Calculated properties

PBEsol on HSE06 geometries predicts that Ni on La's site in hexagonal La2O3 [P-3m1] (charge +1, spin 2, about Cs symmetry, nucleus: La with 7 O at 2.37 to 2.76 Å, 3.93 Å from the atom with the most spin, mean of 2 alike) (remark: hardly checked against measurements for such a metal; a lower, rearranged state exists; the isotropic part lacks core polarization) has an isotropic part of the ¹³⁹La hyperfine tensor of 5.23 MHz and an anisotropic HF constant b of ¹³⁹La (defined by A∥ = a + 2b) of 1.69 MHz.